| Compound | Symmetry | Case | Method | Bandgap of the HSE06 calculation used as input to G0W0 [eV] |
|---|---|---|---|---|
| CuCd4O5 (copper cadmium oxide) | No. 2 | start: HSE06 | DFT (HSE06) | 1.11 |
| CuFe(BO3)2 | No. 148 | start: HSE06 | DFT (HSE06) | 1.97 |
| Ni4AlGeO8 | No. 160 | start: HSE06 | DFT (HSE06) | 1.86 |
| Ni2Sn3O8 (nickel tin oxide) | No. 166 | start: HSE06 | DFT (HSE06) | 3.92 |
| Mg6Ni3Fe2O12 | C2 | start: HSE06 | DFT (HSE06) | 3.21 |
| Ag2RuCO2F6 | No. 2 | start: HSE06 | DFT (HSE06) | 2.48 |
| FeVO3 (iron vanadium oxide) | No. 148 | start: HSE06 | DFT (HSE06) | 1.65 |
| NaFeCr4S8 (sodium iron chromium sulfide) | No. 8 | start: HSE06 | DFT (HSE06) | 1.01 |
| CdNiO2 | R-3m | start: HSE06 | DFT (HSE06) | 1.82 |
| HgNi3O4 (mercury nickel oxide) | No. 164 | start: HSE06 | DFT (HSE06) | 1.60 |
| Ag2CuSO3F4 | No. 1 | start: HSE06 | DFT (HSE06) | 3.70 |
| copper stannate | No. 2 | start: HSE06 | DFT (HSE06) | 3.35 |
| ZnNi4O8 | R-3m | - | DFT (HSE06) | 1.50 |
| K2NiN2H2 | No. 12 | start: HSE06 | DFT (HSE06) | 2.89 |
| calcite-type vanadium borate | No. 167 | start: HSE06 | DFT (HSE06) | 2.83 |
| CuFeCr4S8 | F-43m | - | DFT (HSE06) | 1.04 |
| pentavanadium octasulfide | No. 12 | - | DFT (HSE06) | 1.01 |
| Co5O4(AsO4) | No. 216 | start: HSE06 | DFT (HSE06) | 1.95 |
| Ag2RhCO2F6 | P-1 | start: HSE06 | DFT (HSE06) | 1.90 |
| NiGeO3 | No. 148 | - | DFT (HSE06) | 4.75 |
| CuCdO2 (copper cadmium oxide) | No. 13 | start: HSE06 | DFT (HSE06) | 1.05 |
| Cu2Zn2MnSnO6 | No. 6 | start: HSE06 | DFT (HSE06) | 1.47 |
| Ni6MnFe2Si3O16 | No. 160 | start: HSE06 | DFT (HSE06) | 2.03 |
| MgMn2F6 (magnesium manganese fluoride) | No. 136 | start: HSE06 | DFT (HSE06) | 5.16 |